α-Al2O3 (space group R-3c), Cr on Al's site, charge 0, spin 3/2, about C3 symmetry, nucleus: Al with 6 O at 1.85 to 1.98 Å, 3.53 Å from the atom with the most spin, mean of 3 alike
functional: DD-PBE0 on HSE06 geometries
²⁷Al quadrupolar coupling constant: 2.27 MHz
Voronoi spin population of the atom: 0.002 electrons